DFT results

At the r²SCAN level, a Mo dopant on a Ti site (MoTi) in rutile TiO2 (charge +2, atom: Ti with 6 O at 1.87 to 2.12 Å, 3.6 Å from the defect) shows a ground-state q_Bader(Ti) of 2.33 e and a Δq_Bader(Ti) relative to the pristine bulk of -0.01 e.
According to r2SCAN on r2SCAN+rVV10 geometries, a surface Ti atom (bonded to 3 O and H, and to Cl of the adsorbate; 0.6 Å above the adsorbate-free surface's top heavy atom) beside intact adsorbed TaCl5 on TiN(111), with a full layer of O in the places of the next N, and H on one O in three (coverage 1.08 per nm²) (remark: an idealized termination; a bond of the surface opens) has a Bader atomic charge q(Ti) in the electronic ground state of 2.15 e and a net Bader charge of the core-ionized titanium atom, core-hole charge included of 1.77 e.